First-principles data

Calculations on diffusive transport of niobium along the Σ3[1-10](111) symmetric tilt GB in molybdenum (bcc) with RPBE (remark: the same calculation in r2SCAN missed its lab check) yield a vacancy-mediated migration barrier of substitutional Nb on Mo sites along [1-10], as an Nb–vacancy pair of 1.33 eV, a vacancy-mediated migration barrier of substitutional Nb on Mo sites along [11-2], as an Nb–vacancy pair of 1.33 eV, a Nb interstitial(cy) migration barrier along [1-10] of 1.91 eV and a Nb interstitial(cy) migration barrier along [11-2] of 1.91 eV.